First-principles data

At the ωB97M-V//ωB97X-D3(BJ) level, the gas-phase dissociative ionization e⁻ + PGMEA → CH3OCH2CH(CH3)OCO⁺ (as loosely held pieces) + CH3 + 2 e⁻ (parent molecule: 1-methoxy-2-propyl acetate) shows a thermochemical threshold Eth(0 K) of 9.90 eV.

At the ωB97M-V//ωB97X-D3(BJ) level, the gas-phase EI fragmentation HN3 + e⁻ → [NNN]⁺ + H + 2e⁻ (parent molecule: hydrazoic acid) shows a thermochemical threshold Eth(0 K) of 14.68 eV.

At the ωB97M-V//ωB97X-D3(BJ) level, the gas-phase dissociative ionization e⁻ + Al(OiPr)2 → Al(OiPr)⁺ + OiPr + 2 e⁻ (remark: not checked against measurements) shows a thermochemical threshold Eth(0 K) of 11.24 eV.

At the r2SCAN-D4//ωB97X-D3(BJ) level, the dissociative attachment process e + HCN → N + CH⁻ in the gas phase (parent molecule: hydrogen cyanide) (remark: not checked against measurements) shows a thermochemical threshold Eth(0 K) of 8.01 eV.

According to CCSD(T)//ωB97X-D3(BJ), the gas-phase EI fragmentation CoF2Cl + e⁻ → [CoFCl]⁺ + F + 2e⁻ (remark: not checked against measurements) has a thermochemical threshold Eth(0 K) of 13.84 eV.

According to r2SCAN-D4//ωB97X-D3(BJ), the dissociative attachment process e + GaH3(AsH3) → H + GaH2(AsH3)⁻ in the gas phase (remark: not checked against measurements) has a thermochemical threshold Eth(0 K) of 2.22 eV.

At the PBE0-D3(BJ)//ωB97X-D3(BJ) level, the gas-phase dissociative ionization e⁻ + CoOCl → CoO + Cl⁺ + 2 e⁻ (remark: not checked against measurements) shows a thermochemical threshold Eth(0 K) of 17.10 eV.

According to B2GP-PLYP-D3(BJ)//ωB97X-D3(BJ), the gas-phase dissociative ionization e⁻ + GaMeCl2 → GaCl2 + CH3⁺ + 2 e⁻ (remark: not checked against measurements) has a thermochemical threshold Eth(0 K) of 12.95 eV.

According to r2SCAN-D4//ωB97X-D3(BJ), the dissociative attachment process e + CoOCl → O + CoCl⁻ in the gas phase (remark: not checked against measurements) has a thermochemical threshold Eth(0 K) of 3.22 eV.

According to r2SCAN-D4//ωB97X-D3(BJ), the gas-phase ion-pair formation e⁻ + HfBr(NMe2)3 → Hf(NMe2)3⁺ + Br⁻ + e⁻ (remark: not checked against measurements) has a thermochemical threshold Eth(0 K) of 6.94 eV.

According to CCSD(T)//ωB97X-D3(BJ), the gas-phase ion-pair formation e⁻ + Mo(NtBu)H2 → Mo(NtBu)H⁺ + H⁻ + e⁻ (remark: not checked against measurements; some of this molecule's thresholds have a large triples correction) has a thermochemical threshold Eth(0 K) of 8.55 eV.

At the CCSD(T)//ωB97X-D3(BJ) level, the gas-phase ion-pair formation e⁻ + InMe(SH) → InMe⁺ + SH⁻ + e⁻ (remark: not checked against measurements) shows a thermochemical threshold Eth(0 K) of 6.93 eV.